According to r²SCAN, CaIr2Ge2 [Fmmm, orthorhombic] has a density of states within about 0.4 eV of the Fermi level of 0.274 states/eV per atom and a highest zone-centre vibration of the computed cell of 276.9 cm⁻¹.

According to r2SCAN+rVV10, MgTi2O4 [Fd-3m] (+3% biaxial strain in the (110) plane) has a density of states within about 0.4 eV of the Fermi level of 0.624 states/eV per atom.